DFT results

KThO5As (space group C2/c) by r²SCAN shifted to the HSE06 gap → energy at which direct absorption first reaches 1 per micrometre 6.40 eV, calculated excess of the optical onset over the energy gap 1.84 eV, energy at which direct absorption first reaches 10 per micrometre 6.93 eV, α_dir(589 nm) 0.00 per μm, η_max of an ideal 0.5 μm thick solar cell (direct transitions only) 0.0 %
C10H17N5O5 (space group P21) by r²SCAN+rVV10 → avg. Bader charge (C) 0.78 e, avg. Bader charge (H) 0.30 e, avg. Bader charge (O) -1.28 e, avg. Bader charge (N) -1.30 e
Ti12PdZn3 intermetallic (space group P4/mmm) by r2SCAN meta-GGA → DOS(E_F) 0.92 per eV per atom
WMo2O8 (space group C2/m) by r²SCAN+U+rVV10 → E(VB) − E(VB−1) in the spin channel of the valence-band maximum 0.35 eV
Er2CuS2O14Te2 (space group P-1) by r²SCAN shifted to the HSE06 gap → static refractive index n(0) 1.78, clamped-ion dielectric permittivity ε(∞) 3.15, real part of the complex refractive index at 589 nm 1.80, long-wavelength Δn 0.086, refractive-index anisotropy at 589 nm 0.094, V_d 57
thallium barium neptunium sulfide Tl3Ba2NpS6 (space group C2/m) by r²SCAN+rVV10 → Np spin moment magnitude (with SOC) 2.18 Bohr magnetons
Ti3AuO (space group Cmcm) by r2SCAN meta-GGA → Drude plasma frequency 2.51 eV, square root of the mean-square Fermi velocity 2.34 ×10⁵ m/s, ρ·λ 19.3 ×10⁻¹⁶ Ω m², minimum plasma energy ħω_p 1.67 eV, maximum Drude plasma frequency 3.37 eV, ρ_0λ along the best axis 11.0 ×10⁻¹⁶ Ω m²
ordered CaTe0.8Se0.2 (space group Immm) by HSE06 hybrid DFT → calculated direct gap E_g^dir 2.56 eV, calculated energy gap including spin-orbit interaction 2.03 eV, calculated smallest same-k valence-to-conduction gap with SOC 2.33 eV
cesium yttrium neptunium sulfide Cs3Y2NpS6 (space group C2/m) by r²SCAN+rVV10 → maximum spin moment within an atomic sphere 3.63 Bohr magnetons
indium tungsten oxide In2WO6 (space group P2/c) by r2SCAN meta-GGA → V_zz at the W nucleus 24.0 ×10²¹ V/m², asymmetry parameter of the electric field gradient at W 0.53
Ru2TaSn intermetallic (space group I4/mmm) by r2SCAN meta-GGA → elastic tensor component C11 360 GPa, elastic tensor component C12 189 GPa, elastic tensor component C13 183 GPa, elastic tensor component C33 369 GPa, elastic tensor component C44 105 GPa, elastic tensor component C66 161 GPa
SrHF3 (space group P21/c) by r2SCAN meta-GGA → ΔH_f -3.19 eV per atom
platinum tin silicide Pt7SnSi2 (space group I4/mmm) by r2SCAN meta-GGA → Drude plasma frequency 4.64 eV, square root of the mean-square Fermi velocity 6.46 ×10⁵ m/s, ρ·λ 15.8 ×10⁻¹⁶ Ω m², minimum plasma energy ħω_p 4.46 eV, maximum Drude plasma frequency 4.98 eV, ρ_0λ along the best axis 11.9 ×10⁻¹⁶ Ω m²
sodium europium oxide NaEuO2 (space group C2/c) by r2SCAN meta-GGA → Drude plasma frequency 0.22 eV, square root of the mean-square Fermi velocity 0.84 ×10⁵ m/s, ρ·λ 942 ×10⁻¹⁶ Ω m², minimum plasma energy ħω_p 0.16 eV, maximum Drude plasma frequency 0.25 eV, ρ_0λ along the best axis 717 ×10⁻¹⁶ Ω m²
YSc2Al6 intermetallic (space group P6/mmm) by r2SCAN meta-GGA → absorptive part ε_2 of the interband dielectric function averaged from 800 to 2500 nm 26
palladium silver antimonide Pd6AgSb (space group P4/mmm) by r2SCAN meta-GGA (remark: metallic, and in good metals electrons carry most of the heat) → B/G 5.63, longitudinal wave speed c_L 4.19 km/s, transverse elastic wave velocity v_t 1.59 km/s, average speed of sound 1.80 km/s, Debye temperature 213 K, minimal lattice thermal conductivity (k_min) 0.65 W m-1 K-1
tetragonal AuCsCl3 perovskite by r²SCAN+rVV10 → mean Bader basin volume V_Bader of Cs 38.0 Å³, mean Bader basin volume V_Bader of Au 20.0 Å³, mean Bader basin volume V_Bader of Cl 29.1 Å³
Au7Zn intermetallic (space group Fm-3m) by r2SCAN meta-GGA → ε_2 at 0.5 eV excluding the intraband (Drude) term 83, ε_2 at 0.75 eV excluding the intraband (Drude) term 31, ε_2 at 1 eV excluding the intraband (Drude) term 17, ε_2 at 1.25 eV excluding the intraband (Drude) term 10, ε_2 at 1.5 eV excluding the intraband (Drude) term 6.4, ε_2 at 2 eV excluding the intraband (Drude) term 3.2
RhIr5 intermetallic (space group Cmmm) by r2SCAN meta-GGA → Rh 4d partial density of states at the Fermi level per eV per Rh atom 0.84, Ir 5d partial density of states at the Fermi level per eV per Ir atom 0.85
rubidium sodium mercury bromide RbNa2Hg2Br7 (space group Imm2) by r²SCAN+rVV10 → energy above the hull (EAH) 45 meV per atom, atomization energy per atom 2.42 eV per atom, density ρ 4.92 g cm⁻³, formation enthalpy with spin-orbit coupling -1.168 eV per atom
Nb2Mn3Ir intermetallic (space group P63/mmc) by r²SCAN with spin–orbit coupling → magnetocrystalline anisotropy constant 2.87 MJ/m³, E_MAE 0.53 meV per magnetic atom
gold monofluoride (space group P21/m) by r²SCAN+rVV10 → maximum ρλ over the transport axes 578 ×10⁻¹⁶ Ω m²
cesium ruthenium vanadium oxide CsRuV2O8 (space group C2/m) by r2SCAN meta-GGA → magnetic moment 0.00 μ_B/atom
V3Te4Se2 (space group P3m1) by r²SCAN+rVV10 → shortest V–Se distance 2.55 angstrom, shortest V–Te distance 2.69 angstrom